Calculated properties

At the optB88-vdW on rev-vdW-DF2 geometries level, an ordered monolayer of the phosphonic acid C6H6F9O3P (R-PO(OH)2 → RPO3H* + ½ H2, R = 1H,1H,2H,2H-perfluorohexyl) on clean Rh(111) single-crystal surface (molecules packed at 2.3 per nm², 1 to a cell) (remark: not checked against measurements) shows a reaction energy per molecule (from the uncoated surface and the gas, negative if favourable) of -1.85 eV.
According to DFT-r2SCAN, SiC (silicon carbide) [P63mc] (wurtzite, uniaxial tension along [0001], all other stress components relaxed) has a shortest Si-C distance (among the unstrained crystal's neighbours, at the highest stress) of 1.89 Å and a longest Si-C distance (among the unstrained crystal's neighbours, at the highest stress) of 2.24 Å.
According to DFT-r2SCAN, Mg on Hf's site in HfO2 [Pca21] (net spin 1 μB at charge +1 and 0 μB at charge 0, in a metastable form at charge 0) (remark: the same atoms are lower as another defect; such energies were too low in their lab check) has a vertical emission energy if radiative (electron capture at charge +1) of 3.53 eV and a vertical photoionization energy (hole release from charge +1) of 1.41 eV.
According to rev-vdW-DF2, dissociation of adsorbed AlH2F into AlHF* and H* on Al-terminated ZrAl3(110) (D0₂₃ structure) has a Al-H distance in the transition state (breaking bond) of 3.13 Å, a magnitude of the transition state's imaginary frequency (rigid slab) of 300 cm-1, a net Bader charge on the adsorbate in the transition state of -1.29 e and a zero-point correction to the forward barrier of -0.06 eV.
According to transition-state theory on RPBE//r2SCAN+rVV10, the reaction C5H5* + H* → CpH (ligand's removal by adsorbed hydrogen; following CpH → C5H5* + H*) on bare Cu(111) (0.88 nm² cell) (remark: not checked against measurements) has a log10 of the rate constant of crossing the barrier in s⁻¹ (100 °C) of -0.6, a log10 of the rate constant of crossing the barrier in s⁻¹ (200 °C) of 2.3, a log10 of the rate constant of crossing the barrier in s⁻¹ (300 °C) of 4.1 and a log10 of the rate constant of crossing the barrier in s⁻¹ (400 °C) of 5.4.
According to LAK + Landauer transport, O at the Σ3(112)[1-10] symmetric tilt GB in fcc Al (interstitial solute, N/A = 1.28 nm⁻²) (remark: the same calculation in r2SCAN missed its lab check on pure metals' clean boundaries; may not be converged) has a specific resistance added to the clean boundary's of 0.086 fΩ m², a specific resistance of 0.437 fΩ m², a mean electron reflection probability of 37.8 % and a Landauer conductance per area of 0.8652 ×10¹⁵ S/m².
According to ωB97X-D3(BJ), the reactant complex of the gas-phase abstraction Rh(acac)(cod) + CH3 → Rh(cyclo[CH2CH2CHCHCH2CHCHCH])(acac) + CH4 (doublet; acac: acetylacetonate, cod: 1,5-cyclooctadiene) has an entropy at 298 K and 1 bar relative to the separated reactants of -144.9 J/(mol K), a Rh-C distance (additional bond between the two reactants) of 2.18 Å, a Rh-C Mayer bond order (additional bond between the two reactants) of 0.85, a total Hirshfeld charge on the first reactant's atoms of 0.17 e and a net spin population on the first reactant's atoms of 0.68.
According to a mean-field microkinetic model on r2SCAN+rVV10//rev-vdW-DF2 (worse than guessing on published processes), thermal ALD of TiSi2 from Ti(CH3CH(CH3)O)4 with subsequent SiH4 doses, on the (021) face (a < c < b) of C49-TiSi2 terminated by Si (doses: 10 Pa for 2 s then 100 Pa for 10 s, with 5 s purges) (remark: this model missed its lab check; growth from the precursor alone may be false; the model has no sink for the precursor's carbon, so any that stays limits growth; no growth of TiSi2, with solid SiC favoured; that may be false, as this functional puts deposition too far uphill; the precursor alone deposits more if its residues can form a compound) has a net Si growth per cycle (400 °C) of 0.00 atoms/nm² and a net Ti growth per cycle (400 °C) of 0.00 atoms/nm².
At the DD-PBE0 on HSE06 geometries level, a V(O)-V(Si) pair in zircon-type ZrSiO4 (charge -1, spin 1/2, about C1 symmetry, nucleus: Zr with 8 O at 2.00 to 2.40 Å, 2.15 Å from the atom with the most spin) (remark: this charge is never the stable one; the isotropic part lacks core polarization) shows an axial ⁹¹Zr hyperfine coupling b (A∥ = a + 2b) of -1.98 MHz.
At the LC-ωPBE-D3(BJ)/SMD//B3LYP-D4 level, water-induced Si–O bond scission in aqueous SiH(GeH3)2-OH (a molecular model of SiGe) (microsolvated by 3 additional waters, in pure water, associative channel) (remark: this method missed its lab check) shows a Gibbs energy of the reactant complex relative to the separated reactants (25 °C) of 11.0 kJ/mol, a Gibbs energy of the intermediate relative to the separated reactants (adduct, 25 °C) of 96.3 kJ/mol and a Gibbs energy of the product complex relative to the separated reactants (25 °C) of 10.4 kJ/mol.
According to HSE06 on r2SCAN geometries, an O atom (bonded to 1 In and 2 Ga; 3.42 Å from the defect) at an O vacancy (charge +2; the missing O was bonded to 1 In, 1 Ga and 2 Zn; nearest metals Ga at 2.2 Å, Zn at 2.2 Å, Zn at 2.3 Å, In at 2.5 Å and Zn at 2.9 Å) in amorphous In-Ga-Zn oxide (In:Ga:Zn = 1:3:6) (remark: such values missed their lab check; a learned potential made the glass) has a quadrupole coupling C_Q of ¹⁷O of 4.62 MHz.
At the HSE06 on r2SCAN geometries level, an O atom (bonded to 3 In and 1 Ga; 3.00 Å from the defect) at interstitial H (charge -1; as a hydroxyl; nearest metals In at 2.3 Å, In at 2.4 Å, In at 2.7 Å, In at 2.9 Å and In at 2.9 Å) in amorphous oxide of In and Ga in the atomic ratio 3:1 (remark: such values missed their lab check; a learned potential made the glass; metals trap two of the electrons, and in HSE06 such forms are almost never as stable as charge +1) shows a quadrupole coupling C_Q of ¹⁷O of -1.99 MHz.
At the DFT (LDA) level, Ca-Hf co-doped h-BN-like AlN (8.33% Ca, 8.33% Hf of cation sites), constrained to be planar (Al40Ca4Hf4N48 SQS supercell, one configuration, coherent with wurtzite (0001) at -3% biaxial strain) (remark: not checked against measurements) shows an energy relative to the wurtzite film of 566.3 meV per formula unit.
At the HSE06 ΔSCF on r2SCAN+rVV10 geometries level, a surface Ga atom (bonded to 4 O, and to Cl of the adsorbate; 0.3 Å below the adsorbate-free surface's top heavy atom) beside reacted ZrCl4 (split into Cl3Zr (on Ga and O) and Cl (on Ga)) on bare (010) face of beta-Ga2O3 (adsorption density 0.73 nm⁻²) (remark: its lab check passed, but had no case like this; the surface is metastable, as it has a lower form; its calibration, in a metal, may not carry over; other products may be lower) shows a core-level Ga 2p3/2 binding energy (from the vacuum level of the adsorbate-free surface, calibrated to one measured line) of 1123.35 eV.
At the LAK on r2SCAN geometries level, a Ga atom (bonded to 4 O; 3.56 Å from the defect) at an O vacancy with one H 2.6 Å away (charge -1; as H on metal; the missing O was bonded to 3 Ga; the metals nearest to the vacant site are Ga at 1.4 Å, Ga at 1.6 Å, Ga at 2.2 Å, Ga at 3.4 Å and Zn at 3.4 Å) in amorphous oxide of Ga and Zn in the atomic ratio 2:1 (remark: such values missed their lab check; a learned potential made the glass; metals trap two of the electrons) shows a quadrupole coupling C_Q of ⁷¹Ga of -9.1 MHz.
At the RPBE//r2SCAN+rVV10 level, the reaction Al(dmae)* + F* + Hdmae(g) → Al(dmae)2* + HF(g) (dmae = 2-dimethylaminoethoxide) at a top Al atom (originally bonded to 5 F) on α-AlF3(01-12) at the pentacoordinated surface site (A = 1.92 nm² per surface cell) (remark: not checked against measurements; a state may be metastable) shows a reaction energy of the ligand's uptake of 1.18 eV.